Simulation summary

Sn for Si in plane 4 (site 1, with 4 Si as neighbours) at a contact of amorphous Hf0.50Si0.50 on Si, sample 4 by a tunnelling model on r2SCAN (VASP, relaxed, force limit: 0.01) => log10 of the contact resistivity in Ω cm² -9.33
Σ9(114) Cu with C_i at GB site 1 by r2SCAN (our DFT code, relaxing) => segregation energy per defect -0.222 eV, boundary energy 0.58 J/m², excess volume 0.435 Å
oxygen chemisorbed on a one-atom-thick aluminum overlayer on the (0001) face of rhenium by r2SCAN (VASP, four layers) => O adsorption energy at 1/4 ML -4.73 eV, O adsorption energy from 1/4 to 1/2 ML -4.44 eV, O adsorption energy from 1/2 to 1 ML -4.97 eV, change in work function at 1/4 ML 0.41 eV
Cu Σ17(410) GB with interstitial C at site 2, substitutional C at the large-volume site and substitutional S at the small-volume site by LDA (Quantum ESPRESSO, on a learned potential's structure) => segregation energy per defect -1.24 eV, boundary energy -1.24 J/m²